CdSi0.267Sn0.733P2 (I-42d, tetragonal), substitutionally disordered alloy by HSE06 hybrid DFT => calculated gap bowing 0.63 eV
P-62m TaN(10-10) on a F-43m InSb(110) substrate by r2SCAN+rVV10 (remark: this method failed a lab check: work of separation) => work of separation 1.72 J/m²
MgCoFeO4 (P4122, tetragonal) by HSE06 hybrid DFT => calculated band gap 3.5 eV
Zn2RuCl8 (P-1, triclinic) by r2SCAN+rVV10 shifted to the HSE06 gap => direct absorption at 589 nm 12 per μm
CuNb13O33 (C2/m, monoclinic), O vacancy, 4i site, fractional coordinates 0.2, 0, 0.53, growth regime where this defect forms most readily by r2SCAN with HSE06 band edges (remark: further charges may be stable; By its imaginary polar vibration the perfect crystal would distort at 0 K, and these numbers are for the undistorted form) => formation energy with Fermi level in mid gap 1.02 eV
Pnma TiB(001) on Pnma NiSi(111) by r2SCAN+rVV10 (remark: the work of separation and contact potential missed their lab checks) => contact potential -1.13 eV
LaTiPt2Zn (I-4m2) by r2SCAN + SOC => magnetic anisotropy constant -0.63 MJ/m³, magnetic anisotropy energy -0.39 meV per magnetic atom
Mg2Si2As3P (C2, monoclinic) by r2SCAN meta-GGA => hole polaron mass 0.41 m_e